With DFT-HSE06, we obtain for In4(P2S6)3 [P21/c] (on the r2SCAN+rVV10 structure) a calculated VBM–CBM gap of 2.56 eV. With r²SCAN+U, with HSE06's ε∞, we obtain for CuCrO2 [R-3m] a highest zone-center phonon frequency with LO-TO splitting of 776 cm⁻¹.